Simulation summary

Co$_3$Tl$_2$O$_8$ (No. 12) | WC | near-Fermi-level density of states (DOS, window half-width ≈ 0.4 eV): 0.664 states/eV per atom | spin polarization around the Fermi energy: -22.87 % | highest spin moment of any atom: 0.303 μ_B
L12 Pd3Sn (Pm-3m), Mn substituting for Sn, 1 in 8 | SOGGA | substitution energy: 1.77 eV
(110)-oriented TiNi$_4$ surface (No. 87), film thickness 4.0 Å | MEAM (force field) | surface energy γ: 2.34 J/m2
Sr$_2$MgAl$_7$ (No. 115), substitutional Si impurity at the Al site (site 3 of 5), site fraction 1/28 | r2SCAN | substitution energy: 0.36 eV